beta-trisilicon tetranitride, C_Si-B_Si associate, charge 0, spin 1/2, about C1 symmetry, nucleus: C with 3 N at 1.34 to 1.44 Å, part of the defect, 2.57 Å from the atom with the most spin
functional: r²SCAN on HSE06 geometries
spin density integrated over the atom's Voronoi cell: -0.001 electrons

elemental silicon, Co_Si center, charge -1, spin 1, about Cs symmetry, nucleus: Co with 4 Si at 2.31 to 2.33 Å, part of the defect and with the most spin
functional: r²SCAN on HSE06 geometries
spin density integrated over the atom's Voronoi cell: 1.583 electrons

monoclinic hafnium dioxide (No. 14), Mo_i center, charge +1, spin 1/2, about C1 symmetry, nucleus: Mo with 6 O at 2.10 to 2.23 Å and 3 Hf at 2.58 to 2.70 Å, part of the defect and with the most spin
functional: DD-PBE0 on HSE06 geometries
spin density integrated over the atom's Voronoi cell: 0.777 electrons

Si2N2O (Cmc21), O on N's site next to a vacancy of N, charge +1, spin 1/2, about C1 symmetry, nucleus: Si with 1 O at 1.62 Å and 3 N at 1.71 to 1.73 Å, 3.0 Å from the atom with the most spin
functional: PBEsol on HSE06 geometries
remark: this charge is never the stable one
spin density integrated over the atom's Voronoi cell: 0.007 electrons

4H-carborundum (No. 186), Cl_C center, 4H polytype, charge +2, spin 1/2, on the hexagonal site of C, about Cs symmetry, nucleus: Si with 3 C at 1.83 Å, 1 Cl at 2.50 Å and 3 Si at 2.62 to 2.63 Å, with the most spin
functional: PBEsol on HSE06 geometries
spin density integrated over the atom's Voronoi cell: 0.245 electrons

alpha-quartz SiO2 (P3221), As on Si's site next to interstitial H, charge -1, spin 1/2, about C1 symmetry, nucleus: Si with 4 O at 1.60 to 1.63 Å, 3.04 Å from the atom with the most spin
functional: HSE
remark: this charge is never the stable one
spin density integrated over the atom's Voronoi cell: 0.002 electrons
s-orbital spin population in the atom's PAW sphere: 0.001 electrons
p contribution to the site's PAW-sphere spin magnetisation: 0.001 electrons